Simulation summary

We ran transition-state theory with Eckart tunneling on PW6B95-D3(BJ)//ωB97X-D3(BJ) on the gas-phase protolysis Ta(OH)2Cl3 + H2O → Ta(OH)3Cl2 + HCl (remark: the same calculation in ωB97M-V missed its lab check on rates) and found that its log10 of the rate constant in cm³ molecule⁻¹ s⁻¹ (100 °C, high-pressure limit) is -14.8, its log10 of the rate constant in cm³ molecule⁻¹ s⁻¹ (200 °C, high-pressure limit) is -14.5, its log10 of the rate constant in cm³ molecule⁻¹ s⁻¹ (300 °C, high-pressure limit) is -14.3 and its log10 of the rate constant in cm³ molecule⁻¹ s⁻¹ (400 °C, high-pressure limit) is -14.1.